detailed balance with unit sticking on optB88-vdW//rev-vdW-DF2 run on SiH3OC(CF3)(CHC(CF3)(O)) adsorbed on Ir(211) (remark: the same calculation in rev-vdW-DF2 missed its lab check on binding energies; some starts fell apart, so it may be short-lived) finished: log10 of the desorption rate constant in s⁻¹ (200 °C) = -9.1, log10 of the desorption rate constant in s⁻¹ (300 °C) = -4.1, log10 of the desorption rate constant in s⁻¹ (400 °C) = -0.7
detailed balance with unit sticking on RPBE//rev-vdW-DF2 run on Si-terminated MoSi₂(10-11) slab (hexagonal bulk structure) with MoOI₂ adsorbed (remark: the same calculation in rev-vdW-DF2 missed its lab check on binding energies) finished: log10 of the desorption rate constant in s⁻¹ (200 °C) = -10.5, log10 of the desorption rate constant in s⁻¹ (300 °C) = -5.3, log10 of the desorption rate constant in s⁻¹ (400 °C) = -1.7
detailed balance with unit sticking on rev-vdW-DF2 run on Ru(C2H5)Cp(CO)2 adsorbed on Ru(10-11) (remark: this method missed its lab check on binding energies; some starts fell apart, so it may be short-lived) finished: log10 of the desorption rate constant in s⁻¹ (200 °C) = -16.1, log10 of the desorption rate constant in s⁻¹ (300 °C) = -9.8, log10 of the desorption rate constant in s⁻¹ (400 °C) = -5.4
detailed balance with unit sticking on r2SCAN+rVV10//rev-vdW-DF2 run on SiHF₃ adsorbed on the (131) surface of C54-phase TiSi₂ with mixed Si/Ti termination (lattice parameters a < b < c) (remark: the same calculation in rev-vdW-DF2 missed its lab check on binding energies; some starts fell apart, so it may be short-lived) finished: log10 of the desorption rate constant in s⁻¹ (200 °C) = 2.5, log10 of the desorption rate constant in s⁻¹ (300 °C) = 4.9, log10 of the desorption rate constant in s⁻¹ (400 °C) = 6.5
detailed balance with unit sticking on r2SCAN+rVV10//rev-vdW-DF2 run on Al(N(CH3)2)(CH3)2 adsorbed on Mo(110) (remark: the same calculation in rev-vdW-DF2 missed its lab check on binding energies; some starts fell apart, so it may be short-lived) finished: log10 of the desorption rate constant in s⁻¹ (200 °C) = -10.0, log10 of the desorption rate constant in s⁻¹ (300 °C) = -5.0, log10 of the desorption rate constant in s⁻¹ (400 °C) = -1.4
detailed balance with unit sticking on r2SCAN+rVV10//rev-vdW-DF2 run on SiBr₃CH₃ on tetragonal WSi₂(112) with Si termination (remark: the same calculation in rev-vdW-DF2 missed its lab check on binding energies) finished: log10 of the desorption rate constant in s⁻¹ (200 °C) = 11.7, log10 of the desorption rate constant in s⁻¹ (300 °C) = 12.5, log10 of the desorption rate constant in s⁻¹ (400 °C) = 13.1
detailed balance with unit sticking on RPBE//rev-vdW-DF2 run on HF adsorbed on Al-terminated γ-TiAl(110) (remark: the same calculation in rev-vdW-DF2 missed its lab check on binding energies; some starts fell apart, so it may be short-lived) finished: log10 of the desorption rate constant in s⁻¹ (200 °C) = 12.4, log10 of the desorption rate constant in s⁻¹ (300 °C) = 12.5, log10 of the desorption rate constant in s⁻¹ (400 °C) = 12.6
detailed balance with unit sticking on r2SCAN+rVV10//rev-vdW-DF2 run on SiCl₃I adsorbed on Ru/Si-terminated CsCl-type RuSi(110) (remark: the same calculation in rev-vdW-DF2 missed its lab check on binding energies) finished: log10 of the desorption rate constant in s⁻¹ (200 °C) = 8.4, log10 of the desorption rate constant in s⁻¹ (300 °C) = 9.8, log10 of the desorption rate constant in s⁻¹ (400 °C) = 10.7